DFT results

Formula  Space group  System  Method  Result  lab value
NaSmS2  R-3m, #166  -  LDA  lattice constant a 3.996 Å; lattice constant c 19.13 Å; density 4.473 g/cm³; mean distance to the nearest neighbour 2.774 Å  a = 4.056, c = 19.87 Å (α-NaFeO2 type, X-ray diffraction)
TiNbCu4  Amm2, #38  biaxially strained by +0.5% in the (001) plane  r²SCAN  lattice constant a 4.391 Å; lattice constant b 8.203 Å; lattice constant c 4.511 Å; density 8.074 g/cm³; mean distance to the nearest neighbour 2.571 Å; shortest distance from Cu to its first shell of neighbours 2.547 Å  -